{"compound": "gallium zinc oxide (amorphous, 1 Ga per 2 Zn)", "system": "Zn atom (bonded to 4 O at 1.88 to 2.11 Å), sample 4, generated by quenching, no defect introduced", "method": "HSE06 on r²SCAN geometries", "remark": "such values missed their lab check; a learned potential made the glass", "⁶⁷Zn quadrupolar coupling constant C_Q [MHz]": -26.9}
{"compound": "indium zinc oxide (amorphous, 1 In per 5 Zn)", "system": "Zn atom (bonded to 4 O; 3.22 Å from the defect) at interstitial H (charge -1; as H on metal; nearest metals Zn at 1.7 Å, In at 1.9 Å, Zn at 2.7 Å, Zn at 2.8 Å and Zn at 3.0 Å)", "method": "LAK on r²SCAN geometries", "remark": "such values missed their lab check; a learned potential made the glass; usually not the lowest form at this charge; includes a lasting rearrangement of the glass", "⁶⁷Zn quadrupolar coupling constant C_Q [MHz]": 22.4}